Calculated properties

When the unimolecular decomposition InF₂(OH)⁻ → OH + InF₂⁻ in vacuum is calculated with ωB97M-V//ωB97X-D3(BJ) (remark: not checked against measurements), the 0 K dissociation energy is 2.28 eV.
When the unimolecular decomposition TiHF₂⁻ → F⁻ + TiHF in vacuum is calculated with ωB97M-V//ωB97X-D3(BJ) (remark: not checked against measurements), the 0 K dissociation energy is 4.13 eV.
We ran ωB97M-V//ωB97X-D3(BJ) on the dissociation of LaCl₂Br⁻ into LaClBr⁻ and Cl in the gas phase (remark: not checked against measurements) and found that its 0 K dissociation energy is 5.48 eV.
We ran ωB97M-V//ωB97X-D3(BJ) on the gas-phase dissociation InCl(NMe2)⁺ (in loosely held pieces) → In(NMe2) + Cl⁺ (remark: not checked against measurements) and found that its 0 K dissociation energy is 10.13 eV.
We ran ωB97M-V//ωB97X-D3(BJ) on the removal of one neutral iodine atom from a free, rearranged NiHI⁺ ion to leave NiH⁺ (remark: not checked against measurements) and found that its 0 K dissociation energy is 2.73 eV.
When the gas-phase dissociation Cu(OMe)⁻ → Cu + OCH3⁻ is calculated with ωB97M-V//ωB97X-D3(BJ) (remark: not checked against measurements), the 0 K dissociation energy is 2.00 eV.
When the unimolecular decomposition InHF₂⁻ → F⁻ + InHF in vacuum is calculated with ωB97M-V//ωB97X-D3(BJ) (remark: not checked against measurements), the 0 K dissociation energy is 2.94 eV.
When the gas-phase dissociation NiF(dmamp)⁻ → Ni(dmamp)⁻ + F (dmamp: 1-dimethylamino-2-methyl-2-propoxo) is calculated with ωB97M-V//ωB97X-D3(BJ) (remark: not checked against measurements; a ground state's spin is unsure), the 0 K dissociation energy is 5.86 eV.
We ran ωB97M-V//ωB97X-D3(BJ) on the fragmentation pathway [WOI₂]⁺ → WI₂ + [O]⁺ (gas phase) (remark: not checked against measurements) and found that its 0 K dissociation energy is 12.93 eV.
When the gas-phase fragmentation reaction [PCl₂(NCO)]⁺ → [NCO]⁺ + PCl₂ is calculated with ωB97M-V//ωB97X-D3(BJ) (remark: not checked against measurements), the 0 K dissociation energy is 5.73 eV.
When the fragmentation pathway [SOCl]⁺ → SCl + [O]⁺ (gas phase) is calculated with ωB97M-V//ωB97X-D3(BJ) (remark: not checked against measurements; unsure, as CCSD(T) disagrees), the 0 K dissociation energy is 9.06 eV.
We ran ωB97M-V//ωB97X-D3(BJ) on the gas-phase dissociation As(O)H2⁺ → As(O)H⁺ (rearranged) + H (remark: not checked against measurements) and found that its 0 K dissociation energy is 0.54 eV.
When the gas-phase dissociation Te(OH)⁺ → Te + OH⁺ is calculated with ωB97M-V//ωB97X-D3(BJ) (remark: not checked against measurements), the 0 K dissociation energy is 6.97 eV.
We ran ωB97M-V//ωB97X-D3(BJ) on the gas-phase dissociation HfMe⁻ → Hf + CH3⁻ (remark: not checked against measurements; an atom's spin-orbit lowering may be too small; more diffuse functions might bind the anion more; the ion is at best metastable) and found that its 0 K dissociation energy is 2.90 eV.
When the fragmentation pathway [SiCl₃(OH)]⁺ → SiCl₂(OH) + [Cl]⁺ (gas phase) is calculated with ωB97M-V//ωB97X-D3(BJ) (remark: not checked against measurements), the 0 K dissociation energy is 6.67 eV.
When the gas-phase dissociation Co(CO)2(NO)(PH3)⁻ → Co(CO)2(NO)⁻ + PH3 is calculated with ωB97M-V//ωB97X-D3(BJ) (remark: not checked against measurements; spin-contaminated), the 0 K dissociation energy is 0.24 eV.
When the gas-phase dissociation Htriaz⁺ (rearranged) → CH3CHNNNHCH(CH3)2 + CH3⁺ (parent molecule: 1,3-diisopropyltriazene) is calculated with ωB97M-V//ωB97X-D3(BJ) (remark: not checked against measurements; the ion is at best metastable), the 0 K dissociation energy is 5.29 eV.
When the gas-phase dissociation FeCl2(CO)2⁺ → FeCl(CO)2 + Cl⁺ is calculated with ωB97M-V//ωB97X-D3(BJ) (remark: not checked against measurements; a ground state's spin is unsure), the 0 K dissociation energy is 7.30 eV.
When the gas-phase dissociation Ni(dmap)⁻ → Ni⁻ + dmap (dmap: 1-dimethylamino-2-propoxo) is calculated with ωB97M-V//ωB97X-D3(BJ) (remark: not checked against measurements; the double hybrid and the other functionals disagree; a ground state's spin is unsure), the 0 K dissociation energy is 2.94 eV.
When the gas-phase dissociation TeHMe⁻ (in loosely held pieces) → TeH + CH3⁻ is calculated with ωB97M-V//ωB97X-D3(BJ) (remark: not checked against measurements; the ion is at best metastable), the 0 K dissociation energy is 2.01 eV.
When the gas-phase dissociation Mo(allyl)⁻ → Mo⁻ + allyl is calculated with ωB97M-V//ωB97X-D3(BJ) (remark: not checked against measurements; a ground state's spin is unsure), the 0 K dissociation energy is 1.72 eV.
We ran ωB97M-V//ωB97X-D3(BJ) on the unimolecular decomposition RuOF⁻ → O⁻ + RuF in vacuum (remark: not checked against measurements; unsure, as CCSD(T) disagrees; a ground state's spin is unsure) and found that its 0 K dissociation energy is 5.36 eV.
We ran ωB97M-V//ωB97X-D3(BJ) on the gas-phase dissociation Ta(CH2Ph)Cl4⁺ → Ta(CH2Ph)Cl3⁺ + Cl (remark: not checked against measurements) and found that its 0 K dissociation energy is 1.87 eV.
When the unimolecular decomposition TeCl₄⁻ → Cl⁻ + TeCl₃ in vacuum is calculated with ωB97M-V//ωB97X-D3(BJ) (remark: not checked against measurements), the 0 K dissociation energy is 2.19 eV.
We ran ωB97M-V//ωB97X-D3(BJ) on LaClI⁺ formation from gaseous LaCl₂I⁺ by neutral loss of Cl (remark: not checked against measurements) and found that its 0 K dissociation energy is 2.22 eV.
We ran ωB97M-V//ωB97X-D3(BJ) on the fragmentation pathway [BH(NH₂)]⁺ → B(NH₂) + [H]⁺ (gas phase) (remark: not checked against measurements) and found that its 0 K dissociation energy is 9.53 eV.
When the gas-phase dissociation 2-C4F8⁻ → CF3CFCCF3 + F⁻ (parent molecule: (E)-octafluoro-2-butene) is calculated with ωB97M-V//ωB97X-D3(BJ) (remark: not checked against measurements; the ion is twisted about the double bond), the 0 K dissociation energy is 2.66 eV.
When the unimolecular decomposition IrOCl₂⁻ → O⁻ + IrCl₂ in vacuum is calculated with ωB97M-V//ωB97X-D3(BJ) (remark: not checked against measurements; unsure, as CCSD(T) disagrees), the 0 K dissociation energy is 5.41 eV.
We ran ωB97M-V//ωB97X-D3(BJ) on the gas-phase dissociation S(OH)(OiPr)⁻ (rearranged) → S(OH)⁻ + OiPr (remark: not checked against measurements) and found that its 0 K dissociation energy is 2.41 eV.
We ran ωB97M-V//ωB97X-D3(BJ) on the gas-phase dissociation Si(tBu)Cl3⁺ → Si(tBu)Cl2⁺ + Cl (remark: not checked against measurements) and found that its 0 K dissociation energy is 2.34 eV.
When the gas-phase dissociation GeMeI2⁻ → GeI2 + CH3⁻ is calculated with ωB97M-V//ωB97X-D3(BJ) (remark: not checked against measurements), the 0 K dissociation energy is 4.49 eV.
We ran ωB97M-V//ωB97X-D3(BJ) on removal of a neutral NH₂ fragment from Ga(NH₂)₃⁺ in vacuum to leave Ga(NH₂)₂⁺ (remark: not checked against measurements) and found that its 0 K dissociation energy is 1.60 eV.